* InHgF$_{3}$ (space group Pm$\bar{3}$m): G0W0+BSE binding energy of the lowest Q = 0 exciton 0.630 eV, index of refraction at 589 nm (excitons included) 2.040
* Mg$_{2}$PN$_{3}$ (space group Cmc2$_{1}$), biaxially strained by +1% in the (100) plane: HSE06+BSE binding energy of the lowest Q = 0 exciton 0.587 eV, E$_{X}$ (lowest bright state) 5.223 eV, index of refraction at 589 nm (excitons included) 2.128